When tetragonal MgZn2O3 [#139] (+2.25% biaxial strain in the (001) plane) is calculated with PET-MAD-S 1.6 (machine-learned potential), the elastic strain energy is 7.446 meV/atom and the mean biaxial stress (tension positive) is 5.215 GPa.
When In3AlPSb3 [Amm2] (on the lattice of In3AlAsSb3) is calculated with HSE06 hybrid DFT, the lowest Γ-point phonon frequency excluding acoustic modes (imaginary reported as negative) is 40.65 cm^-1.
We ran DFT-LDA on hexagonal ScPt2Al3 [#191] and found that its volume per atom is 16.1 Å^3/atom.
We ran HSE06 hybrid DFT on monoclinic HgZnCdSe3 [#9] and found that its average bond length from Zn to its 4 closest atoms is 2.481 angstrom and its average bond length from Cd to its 4 closest atoms is 2.654 angstrom.
We ran r2SCAN+rVV10 on TaNi3 [Pm-3n] and found that its formation energy from the elements is -0.25 eV atom⁻¹.
We ran r2SCAN+D3(BJ) on trigonal TiZr2S3Se3 [#156] and found that its volume per atom is 22.9 Å^3/atom.
We ran BEEF-vdW on β-SrCN2 [#166] (+1.8% shear strain between [11-20] and [0001]) and found that its calculated bandgap is 3.24 eV.
When Cu2CdGeTe4 [I-42m] (on the lattice of Cu2ZnGeTe4) is calculated with DFT (PBEsol) (remark: without LO-TO splitting), the top zone-centre optical mode is 237 cm^-1.
When W2NiB2 [Immm] is calculated with DFT (PBEsol) (remark: without LO-TO splitting), the top zone-centre optical mode is 651 cm^-1.
When Ag4OBrI [I4mm] (on the lattice of Na4OBrI) is calculated with HISS, the calculated bandgap is 1.51 eV.
We ran DFT (PBEsol) on Pb2Cd2S3Te [Pm] and found that its transverse elastic wave velocity in the polycrystal is 1.163 km s⁻¹ and its elastic Debye temperature θ_D is 127.0 K.
We ran PET-OMAD-S (machine-learned potential) on cubic PtAg3 [#221] (+1% uniaxial strain along [111]) (remark: without LO-TO splitting) and found that its top zone-centre optical mode is 187 cm^-1.
We ran r2SCAN+D3(BJ) on HfW3Se7Te [P3m1] and found that its formation energy from the elements is -0.68 eV atom⁻¹.
We ran GW (G0W0 from r2SCAN) on monoclinic YSc2Cu3O6 [#12] and found that its calculated bandgap is 3.47 eV.
We ran r2SCAN meta-GGA on trigonal BaInSnH [#156] and found that its m_e* is 0.05 m0.
When cubic CuAg [#227] (on the lattice of PdAg) is calculated with DFT (PBEsol) (remark: doubtful), the average DOS within approximately ±0.2 eV of the Fermi level is 0.328 states/eV per atom.